DFT results

The Cr_i defect in ordered Ga0.125Al0.875N [Cm, monoclinic] (ordered alloy) was studied in DFT-r2SCAN (remark: a lower state may be missing), where its unpaired electron number in the q = +3 state equals 3, its unpaired electron number in the q = +2 state equals 2, its unpaired electron number in the q = +1 state equals 1, its local magnetic moment on the Cr atom in charge state +3, within its PAW sphere equals 2.42 Bohr magnetons, its local magnetic moment on the Cr atom in charge state +2, within its PAW sphere equals 1.60 Bohr magnetons and its local magnetic moment on the Cr atom in charge state +1, within its PAW sphere equals 0.79 Bohr magnetons.

Interstitial Ta in alpha-quartz GeO2 [P3121] was studied in DFT-r2SCAN (remark: the spin is unsure; a lower state may be missing; the guest may have taken a host atom's site), where its unpaired electron number in the q = +4 state equals 1, its unpaired electron number in the q = +3 state equals 0.0, its unpaired electron number in the q = +1 state equals 0.0 and its local magnetic moment on the Ta atom in charge state +4, within its PAW sphere equals 0.03 Bohr magnetons.